According to PBE, a neutral Mo vacancy defect (Vac_{Mo}) (site 1 of 2) in WMo3S6Se2 (space group P-6m2) (36-atom supercell) (remark: doubtful: the moment doesn't fit the electron count, so bands are partly filled on this k-mesh) has a total spin moment ms of the cell of 0.758 μ_B and a highest spin moment of any atom of 0.155 μ_B.

According to PBEsol, a neutral H vacancy defect (Vac_{H}) in cesium potassium manganese hydride CsKMnH6 (space group F-43m) (36-atom supercell) has a total spin moment ms of the cell of 13 μ_B and a highest spin moment of any atom of 3.499 μ_B.

According to PBEsol, neutral Cr on the Mn site (Cr_{Mn}) in MnCr2O4 (manganese chromite) (space group I41md) (28-atom supercell) has a total spin moment ms of the cell of 1.001 μ_B and a highest spin moment of any atom of 4.211 μ_B.

At the PBEsol level, As substituting for Se in Cd2HgSeTe2 (space group P3m1) (1 in 4) (remark: doubtful) shows a total spin moment ms of the cell of 0.114 μ_B and a highest spin moment of any atom of 0.013 μ_B.

At the PBEsol level, a neutral P vacancy defect (Vac_{P}) (site 3 of 3) in In2PAs (space group Pmm2) (24-atom supercell) (remark: doubtful) shows a total spin moment ms of the cell of 0.343 μ_B and a highest spin moment of any atom of 0.061 μ_B.

According to B3LYP, Fe substituting for In in zinc-blende InSb (space group F-43m) (1 in 16) (remark: doubtful: the k-mesh, or the interpolation on it, may be too coarse) has a total spin moment ms of the cell of 1 μ_B and a highest spin moment of any atom of 3.096 μ_B.

At the revPBE+D3 level, a neutral N vacancy (site 3 of 4) in Ga3AlN4 (space group P3m1) (32-atom cell) (remark: doubtful) shows a total spin moment ms of the cell of 0.500 μ_B and a highest spin moment of any atom of 0.030 μ_B.

According to rVV10, substitutional Ta on the Zr site (Ta_{Zr}) (6-fold site) in Zr2SSe2Te (space group P3m1) (site fraction 1/8) (remark: doubtful: the moment doesn't fit the electron count, so bands are partly filled on this k-mesh) has a total spin moment ms of the cell of 0.775 μ_B and a highest spin moment of any atom of 0.182 μ_B.

According to PBEsol+D3(BJ), substitutional Ge on the P site (Ge_{P}) in Al2PAs (space group R3m) (in-plane biaxial strain of +1.2%, (0001) orientation (pseudocubic {111}), 1-in-7 substitution) (remark: doubtful: the moment doesn't fit the electron count, so bands are partly filled on this k-mesh) has a total spin moment ms of the cell of 0.776 μ_B and a highest spin moment of any atom of 0.209 μ_B.

At the revPBE+D3(BJ) level, substitutional S on the Cl site (S_{Cl}) in beta-cesium chloride (site fraction 1/16) shows a total spin moment ms of the cell of 1 μ_B and a highest spin moment of any atom of 0.962 μ_B.

At the r2SCAN level, a neutral N vacancy defect (Vac_{N}) (next to 3 Si) in Ge3Si3N8 (space group P-6) (28-atom supercell) shows a total spin moment ms of the cell of 1 μ_B and a highest spin moment of any atom of 0.106 μ_B.

According to PBE, neutral Si on the Fe site (Si_{Fe}) in naquite (iron monosilicide) (32-atom supercell) has a total spin moment ms of the cell of 2.003 μ_B and a highest spin moment of any atom of 0.423 μ_B.

According to PBE+D3(BJ), a neutral H interstitial defect (H_{i}) in rubidium copper oxide Rb3CuO2 (space group P21/c) (24-atom supercell) (remark: doubtful: the run may have ended in a false, metastable or unconverged electronic or spin state) has a total spin moment ms of the cell of 0.000 μ_B and a highest spin moment of any atom of 0.000 μ_B.

At the LDA level, substitutional S on the I site (S_{I}) (site 2 of 3) in a sheet of Mg4I3Br5 (S doping level: 16.7%) shows a total spin moment ms of the cell of 1 μ_B and a highest spin moment of any atom of 0.373 μ_B.

According to PBEsol, a neutral O vacancy defect (Vac_{O}) (site 1 of 2) in BaTiO3 (BTO) (space group Amm2) (30-atom supercell at -2.4% (001) epitaxial strain) (remark: doubtful: the moment doesn't fit the electron count, so bands are partly filled on this k-mesh) has a total spin moment ms of the cell of 1.164 μ_B and a highest spin moment of any atom of 0.091 μ_B.

According to WC, substitutional In on the Hg site (In_{Hg}) in silver copper mercury iodide AgCuHgI4 (space group P222) (site fraction 1/4) (remark: doubtful) has a total spin moment ms of the cell of 0.447 μ_B and a highest spin moment of any atom of 0.072 μ_B.

According to PBEsol, a neutral Sn vacancy defect (Vac_{Sn}) in SnSiO4 (space group Cmmm) (in-plane biaxial strain of +2%, (001)-oriented ({001} in the tetragonal setting), supercell size 24 atoms) (remark: doubtful: the moment doesn't fit the electron count, so bands are partly filled on this k-mesh) has a total spin moment ms of the cell of 3.683 μ_B and a highest spin moment of any atom of 0.588 μ_B.

According to HSE06, substitutional Bi on the S site (Bi_{S}) (site 3 of 5) in Cd3Zn3S5Se (space group P3m1) (site fraction 1/15) (remark: doubtful) has a total spin moment ms of the cell of 0.000 μ_B and a highest spin moment of any atom of 0.000 μ_B.

At the PBEsol level, P substituting for S (site 1 of 2) in Zn3S2Se (space group P21) (1 in 8) (remark: doubtful) shows a total spin moment ms of the cell of 0.235 μ_B and a highest spin moment of any atom of 0.056 μ_B.

At the PBE level, substitutional vanadium on the Te site in Li2ZrTeO6 (space group R3) (site fraction 1/4) shows a total spin moment ms of the cell of 0.999 μ_B and a highest spin moment of any atom of 0.175 μ_B.

According to r2SCAN+rVV10, neutral Te on the Bi site (Te_{Bi}) in a sheet of Bi2Sb2SeTe5 (20-atom supercell) (remark: doubtful: the moment doesn't fit the electron count, so bands are partly filled on this k-mesh) has a total spin moment ms of the cell of 0.555 μ_B and a highest spin moment of any atom of 0.166 μ_B.

At the mBJ level, a neutral As vacancy (site 3 of 5) in In4AlAs5 (space group Cm) (30-atom cell) (remark: doubtful) shows a total spin moment ms of the cell of 0.000 μ_B and a highest spin moment of any atom of 0.000 μ_B.

According to r2SCAN, substitutional Si on the P site (Si_{P}) in cristobalite-like boron phosphate (site fraction 1/5) has a total spin moment ms of the cell of 1 μ_B and a highest spin moment of any atom of 0.182 μ_B.

At the B3LYP level, substitutional Pb on the Al site (Pb_{Al}) (site 2 of 2) in indium aluminum phosphide InAl2P3 (space group P3m1) (site fraction 1/8) (remark: doubtful) shows a total spin moment ms of the cell of 0.500 μ_B and a highest spin moment of any atom of 0.059 μ_B.

According to PBEsol, a neutral Hf vacancy defect (Vac_{Hf}) (site 2 of 2) in hafnium zirconium oxide Hf3ZrO8 (space group P-42m) (24-atom supercell) has a total spin moment ms of the cell of 4 μ_B and a highest spin moment of any atom of 0.550 μ_B.

At the PBE+D3(BJ) level, substitutional Hg on the Al site (Hg_{Al}) (site 1 of 3) in lutetium aluminum oxide LuAl3O6 (space group R3) (site fraction 1/12) shows a total spin moment ms of the cell of 1 μ_B and a highest spin moment of any atom of 0.159 μ_B.

At the LDA level, a neutral I vacancy defect (Vac_{I}) (site 1 of 4) in lead cadmium iodide PbCdI4 (space group P3m1) (24-atom supercell) (remark: doubtful: the moment doesn't fit the electron count, so bands are partly filled on this k-mesh) shows a total spin moment ms of the cell of 0.889 μ_B and a highest spin moment of any atom of 0.139 μ_B.

According to PBEsol, substitutional Bi on the Zr site (Bi_{Zr}) in barium titanium zirconium oxide Ba2TiZrO6 (space group Fm-3m) (site fraction 1/4) (remark: doubtful) has a total spin moment ms of the cell of 0.406 μ_B and a highest spin moment of any atom of 0.087 μ_B.

At the PBEsol level, substitutional S on the Cl site (S_{Cl}) in Ba2PCl (space group R-3m) (site fraction 1/7) shows a total spin moment ms of the cell of 0.998 μ_B and a highest spin moment of any atom of 0.056 μ_B.

At the LAK level, substitutional Mn on the Mg site (Mn_{Mg}) (next to 2 Se and 2 Te) in Mg3SeTe2 (space group I-4m2) (Mn doping level: 6.67%) shows a total spin moment ms of the cell of 5 μ_B and a highest spin moment of any atom of 4.416 μ_B.

According to PBEsol0, substitutional Ga on the Si site (Ga_{Si}) in 2H-silicon carbide (Ga doping level: 5.56%) (remark: doubtful) has a total spin moment ms of the cell of 0.250 μ_B and a highest spin moment of any atom of 0.022 μ_B.

At the r2SCAN+D4 level, a neutral N interstitial (N_{i}) in wurtzite aluminum nitride (48-atom supercell) shows a total spin moment ms of the cell of 1 μ_B and a highest spin moment of any atom of 0.299 μ_B.